Simulation summary

## Ac(SH)S [P2₁/c, No. 14]
r²SCAN+rVV10 results
mean atoms-in-molecules (AIM) basin volume for Ac: 25.5 Å^3
mean atoms-in-molecules (AIM) basin volume for H: 7.7 Å^3
mean atoms-in-molecules (AIM) basin volume for S: 33.3 Å^3

## Zr₂VMo₃ [R-3m, No. 166]
r2SCAN results
V quadrupolar coupling magnitude: 2.15 MHz
position of the highest-frequency peak in the vanadium NQR spectrum: 0.460 MHz
Vzz at the Mo nucleus: 2.73 ×10²¹ V/m²
quadrupole asymmetry parameter for molybdenum: 0.02
Mo quadrupolar coupling magnitude: 1.45 MHz
position of the highest-frequency peak in the molybdenum NQR spectrum: 0.435 MHz

## La3Ni8Zn3 [Immm]
r2SCAN results
distance between nearest nickel atoms: 2.42 Å
shortest Ni–Zn bond length: 2.43 Å
shortest La–Ni bond length: 2.69 Å

## BaZrZn₄ [P6/mmm, No. 191]
r2SCAN results
Vzz at the Ba nucleus: -19.9 ×10²¹ V/m²
quadrupole asymmetry parameter for barium: 0.00
Ba quadrupolar coupling magnitude: 114 MHz
position of the highest-frequency peak in the barium NQR spectrum: 56.8 MHz
Vzz at the Zr nucleus: 0.95 ×10²¹ V/m²
quadrupole asymmetry parameter for zirconium: 0.00

## SrLaCu₁₀ [Pmmm, No. 47]
r2SCAN results
400–700 nm absorption cross section per volume of a sphere in water in the small-particle limit: 26 μm²/μm³
700–1350 nm absorption cross section per volume of a sphere in water in the small-particle limit: 3.9 μm²/μm³

## ErU₂O₂S₃ [I4/mmm, No. 139]
r2SCAN results
volume: 19.3 Å³/atom

## C₂H₉AsN₄O₄S [P-1, No. 2]
r²SCAN+rVV10 results
mean net atomic charge of C from Bader analysis: 1.34 e
mean net atomic charge of H from Bader analysis: 0.54 e
mean net atomic charge of As from Bader analysis: 2.82 e
mean net atomic charge of O from Bader analysis: -1.24 e
mean net atomic charge of N from Bader analysis: -1.32 e
mean net atomic charge of S from Bader analysis: -0.06 e

## B₂SO₆ [Ibam, No. 72]
r2SCAN results
S quadrupolar coupling magnitude: 5.22 MHz
position of the highest-frequency peak in the sulfur NQR spectrum: 2.64 MHz

## C₁₇H₁₂FNO [P-1, No. 2]
r²SCAN+rVV10 results
energy separation between the two highest valence bands: 0.00 eV

## C12H18ClIrO [P-1]
r²SCAN+rVV10 results
effective mass of holes at an angle of 6° to [11−1]: 7.0 m_0
effective mass of holes at an angle of 19° to [101]: 13 m_0
mh* (26° from b*): 44 m_0

## YCoNi₂Ga₄ [R-3m, No. 166]
r2SCAN results
remark: metallic, and in good metals electrons carry most of the heat
B/G: 2.03
vl: 5.07 km/s
shear-wave speed cs: 2.76 km/s
mean sound velocity vm: 3.08 km/s
Debye temperature (ΘD): 372 K
minimum lattice thermal conductivity κ_min: 0.97 W m⁻¹ K⁻¹

## Mg₁₄CoSb [P-6m2, No. 187]
r2SCAN results
size of the spin moment per cobalt atom with spin-orbit interaction included: 1.84 μB

## Hf₂ZrNi₄Bi₂Sb₂ [I-42m, No. 121]
r²SCAN + SOC results
spin splitting of the valence band: 32 meV
valence-band spin-splitting constant: 0.53 eV Å
CB spin splitting: 10 meV
spin-splitting strength α in the conduction band: 0.25 eV Å

## Y₂Ru₂Si₂C [C2/m, No. 12]
r2SCAN results
absorptive part of the interband relative permittivity at 0.5 eV: 26
absorptive part of the interband relative permittivity at 0.75 eV: 32
absorptive part of the interband relative permittivity at 1 eV: 32
absorptive part of the interband relative permittivity at 1.25 eV: 25
absorptive part of the interband relative permittivity at 1.5 eV: 19
absorptive part of the interband relative permittivity at 2 eV: 15

## Pt7InBi2P2 [I4/mmm]
r2SCAN results
unscreened Drude plasma energy: 4.45 eV
minimum unscreened ħω_p over polarizations: 2.35 eV
energy of the lowest-lying plasmon: 15.52 eV
−Re(ε)/Im(ε) at a wavelength of 633 nm: 0.07
total solar absorptance of an opaque surface: 37 %
daylight transmittance of a 10 nm film: 15 %

## Hf2CoCu [P4/mmm]
r2SCAN results
ΔHf: -0.25 eV per atom

## C₆H₄N₂O [P2₁/c, No. 14]
r²SCAN+rVV10 results
electron effective mass: 7.70 m_0

## Li₂DyErS₄ [P2/m, No. 10]
r²SCAN shifted to the HSE06 gap results
remark: 4f levels left out
E_onset (direct absorption, α = 1/μm): 3.89 eV
theoretical absorption onset relative to the band gap: 1.01 eV
E_onset (direct absorption, α = 10/μm): 3.95 eV
absorption coefficient at 589 nm from direct transitions: 0.00 per μm
photovoltaic efficiency limit of a 0.5 μm film from direct optical transitions: 0.2 %

## Cs2TlPCl6 [Fm-3m]
r²SCAN+rVV10 results
ΔHf: -1.49 eV per atom

## Sr2NiPaO6 [C2/m]
r²SCAN+U results
volume: 13.6 Å³/atom

## CsPt₂S₃ [R-3m, No. 166]
r²SCAN+rVV10 results
single-crystal elastic constant C11: 96.7 GPa
single-crystal elastic constant C12: 34.5 GPa
single-crystal elastic constant C13: 20.4 GPa
single-crystal elastic constant C33: 42.8 GPa
single-crystal elastic constant C44: 10.1 GPa
single-crystal elastic constant C14: -2.5 GPa

## SrRhPd2Ga4 [R-3m]
r2SCAN results
absorptive part of the interband relative permittivity at 0.5 eV: 39
absorptive part of the interband relative permittivity at 0.75 eV: 31
absorptive part of the interband relative permittivity at 1 eV: 22
absorptive part of the interband relative permittivity at 1.25 eV: 23
absorptive part of the interband relative permittivity at 1.5 eV: 19
absorptive part of the interband relative permittivity at 2 eV: 11

## Sc₁₆O₁₅ [R-3m, No. 166]
r2SCAN results
absorptive part of the interband relative permittivity at 0.5 eV: 138
absorptive part of the interband relative permittivity at 0.75 eV: 50
absorptive part of the interband relative permittivity at 1 eV: 25
absorptive part of the interband relative permittivity at 1.25 eV: 13
absorptive part of the interband relative permittivity at 1.5 eV: 6.7
absorptive part of the interband relative permittivity at 2 eV: 3.0

## La3As2 [R-3m]
r²SCAN+rVV10 results
mean net atomic charge of La from Bader analysis: 1.16 e
mean net atomic charge of As from Bader analysis: -1.75 e